First-principles data

We ran DFT-r2SCAN on a neutral Mg vacancy (site 3 of 3) in Mg3Cd5Te8 [Pm] (32-atom cell) and found that its mean outward displacement of first-shell atoms from the defect site is 0.118 Å and its max. displacement of host atoms is 0.360 Å.
We ran DFT-r2SCAN on neutral Cs on the Rb site in AuCsPRb [No. 40] (32-atom cell) and found that its mean outward displacement of first-shell atoms from the defect site is 0.019 Å and its max. displacement of host atoms is 0.146 Å.
When neutral Si on the Ni site (4-fold site) in La<sub>2</sub>Ni<sub>3</sub>RuSi<sub>4</sub> [No. 115] (30-atom cell) is calculated with DFT-r2SCAN, the mean outward displacement of first-shell atoms from the defect site is 0.112 Å and the max. displacement of host atoms is 0.121 Å.
We ran DFT-r2SCAN on a neutral Co-site vacancy in Co<sub>2</sub>In<sub>3</sub>Zr<sub>3</sub> [No. 157] (24-atom cell) and found that its mean outward displacement of first-shell atoms from the defect site is 0.012 Å and its max. displacement of host atoms is 0.086 Å.
When a neutral Ba-site vacancy in Ba<sub>2</sub>LiO<sub>6</sub>Pt [No. 225] (40-atom cell) is calculated with DFT-r2SCAN, the mean outward displacement of first-shell atoms from the defect site is 0.048 Å and the max. displacement of host atoms is 0.120 Å.
When neutral Pd on the Au site (site 1 of 2) in Au<sub>3</sub>MnPd<sub>12</sub> [No. 123] (32-atom cell) is calculated with DFT-r2SCAN, the mean outward displacement of first-shell atoms from the defect site is -0.017 Å and the max. displacement of host atoms is 0.026 Å.
When a neutral Ba-site vacancy (8-fold site) in Ba<sub>3</sub>CaMg<sub>2</sub> [No. 123] (24-atom cell) is calculated with DFT-r2SCAN, the mean outward displacement of first-shell atoms from the defect site is -0.686 Å and the max. displacement of host atoms is 0.689 Å.
When a neutral Sb-site vacancy (next to 4 Al) in Al<sub>4</sub>As<sub>2</sub>GaSb<sub>3</sub> [No. 1] (40-atom cell) is calculated with DFT-r2SCAN, the mean outward displacement of first-shell atoms from the defect site is -0.254 Å and the max. displacement of host atoms is 0.672 Å.
We ran DFT-r2SCAN on a neutral Pt-site vacancy (site 1 of 4) in Al<sub>9</sub>Cu<sub>2</sub>Pt<sub>4</sub> [No. 156] (45-atom cell) and found that its mean outward displacement of first-shell atoms from the defect site is -0.059 Å and its max. displacement of host atoms is 0.166 Å.
When neutral In on the Cu site in CuIn<sub>5</sub>Y [No. 123] (28-atom cell) is calculated with DFT-r2SCAN, the mean outward displacement of first-shell atoms from the defect site is 0.144 Å and the max. displacement of host atoms is 0.147 Å.
We ran DFT-r2SCAN on a neutral O-site vacancy in NOZr<sub>6</sub> [No. 163] (32-atom cell) and found that its mean outward displacement of first-shell atoms from the defect site is 0.026 Å and its max. displacement of host atoms is 0.055 Å.
When neutral Zn on the Hf site in Co<sub>2</sub>HfIr<sub>2</sub>TiZn<sub>2</sub> [No. 115] (32-atom cell) is calculated with DFT-r2SCAN, the mean outward displacement of first-shell atoms from the defect site is -0.065 Å and the max. displacement of host atoms is 0.066 Å.
When a neutral Bi-site vacancy (site 1 of 3) in bismuth sulphide [No. 2] (30-atom cell) is calculated with DFT-r2SCAN, the mean outward displacement of first-shell atoms from the defect site is -0.131 Å and the max. displacement of host atoms is 0.863 Å.
We ran DFT-r2SCAN on a neutral Ti-site vacancy in MnO<sub>4</sub>Ti [No. 13] (24-atom cell) (remark: not the ground state) and found that its mean outward displacement of first-shell atoms from the defect site is 0.123 Å and its max. displacement of host atoms is 0.242 Å.
We ran DFT-r2SCAN on neutral Co on the Si site in CoSc<sub>2</sub>Si<sub>2</sub> [No. 127] (30-atom cell) and found that its mean outward displacement of first-shell atoms from the defect site is -0.019 Å and its max. displacement of host atoms is 0.112 Å.
We ran DFT-r2SCAN on a neutral Zn-on-Pt antisite (site 3 of 3) in Pt5PdZn2 [Pbam] (32-atom cell) and found that its mean outward displacement of first-shell atoms from the defect site is -0.018 Å and its max. displacement of host atoms is 0.074 Å.